r²SCAN run on Cs2RbMgH5 (space group No. 71) finished: me* = 0.58 m₀
r²SCAN run on Rb2ZnPdF6 (space group No. 225) finished: net magnetic moment μ = 0.00 μB/atom
r2SCAN + spin-orbit coupling run on Rb2SiP4O13 (space group No. 2) finished: spin splitting ΔEVB = 0.00 meV, valence-band spin-splitting coefficient α = 0.00 eV Å, conduction-band spin splitting = 0.00 meV, CB spin-splitting coefficient α = 0.00 eV Å
r2SCAN+rVV10 run on C4H3O2N2I (space group No. 4) finished: energy above the convex hull = 164 meV atom⁻¹, cohesive energy = 4.92 eV atom⁻¹, mass per unit volume = 2.66 g/cm³, E_form (SOC) = -0.373 eV atom⁻¹